Computed values

## NiPd2Co7 [P3m1], point defect Cu_Co (site 4 of 7), 14.3% Cu-doped
DFT (LDA) results
average DOS within approximately ±0.4 eV of the Fermi level: 0.970 states/eV per atom
spin polarization near EF: -60.09 %
total spin moment per cell: 11.28 μ_B
largest on-site spin moment: 1.812 μ_B

## Rh6LaGe4 [P-6m2], point defect Si_Ge (9-fold site), 25% Si-doped
DFT-r2SCAN results
average DOS within approximately ±0.4 eV of the Fermi level: 0.370 states/eV per atom

## Nb5Ba2O9 [P4/mmm], point defect Ta_Nb (5-fold site), on 1 of 10 sublattice sites
DFT-HSE06 results
average DOS within approximately ±0.4 eV of the Fermi level: 0.118 states/eV per atom

## TaNb2MoSe8 [Pmm2], neutral Mo-on-Se antisite (site 4 of 4), 24-atom cell
DFT-HSE06 results
average DOS within approximately ±0.4 eV of the Fermi level: 0.302 states/eV per atom

## Al2YLa [Fm-3m], point defect Zn_Al, on 1 of 16 sublattice sites
DFT-r2SCAN results
average DOS within approximately ±0.4 eV of the Fermi level: 0.422 states/eV per atom

## NiPd2Co2Fe5 [P4/mmm], point defect Mn_Fe (next to 4 Co, 4 Fe and 4 Pd), 20% Mn-doped
DFT-PBEsol results
average DOS within approximately ±0.4 eV of the Fermi level: 0.902 states/eV per atom
spin polarization near EF: -35.80 %
total spin moment per cell: 19.07 μ_B
largest on-site spin moment: 3.313 μ_B

## Cu2Pd7 [P-31m], point defect Zn_Cu, 25% Zn-doped
r2SCAN+D3(BJ)-ATM results
average DOS within approximately ±0.4 eV of the Fermi level: 1.095 states/eV per atom

## Zr5Sn3C [P63/mcm], neutral Zr vacancy (8-fold site), 36-atom cell
r2SCAN+SOC results
remark: doubtful: the average over energy may be far from the value at the Fermi level itself, and can even change the other way
average DOS within approximately ±0.4 eV of the Fermi level: 0.522 states/eV per atom

## Pd2FeO6, point defect Pt_Pd in a sheet, on 1 of 8 sublattice sites
DFT-r2SCAN results
remark: doubtful: the cells may be in different spin or electronic states, so their differences needn't come from the stated change
average DOS within approximately ±0.4 eV of the Fermi level: 0.258 states/eV per atom
spin polarization near EF: 19.00 %
total spin moment per cell: 14.8 μ_B
largest on-site spin moment: 3.473 μ_B

## NaSrTa2O6 [Cmmm]
DFT-HSE06 results
average DOS within approximately ±0.4 eV of the Fermi level: 0.154 states/eV per atom

## Pd4Mg8Ca [C2/m], point defect Ag_Pd, on 1 of 8 sublattice sites
r2SCAN+D3(BJ)-ATM results
average DOS within approximately ±0.4 eV of the Fermi level: 0.409 states/eV per atom

## Sc6RuP2 [P31m], Ti substituting for Sc (11-fold site), 1 in 18
DFT-PBEsol results
average DOS within approximately ±0.4 eV of the Fermi level: 0.980 states/eV per atom